First-principles data

Within r2SCAN+rVV10 on rescaled r2SCAN geometries, an interstitial helium atom in tetragonal AlN2Ti (I41/amd) (in equilibrium with helium at 1 bar, assuming no compound precipitates) (remark: not checked against measurements) is found to have a log10 of the equilibrium concentration of dissolved He in atoms per host atom at 100 °C of -77.8, a log10 of the equilibrium concentration of dissolved He in atoms per host atom at 400 °C of -46.0 and a log10 of the equilibrium concentration of dissolved He in atoms per host atom at 800 °C of -31.3.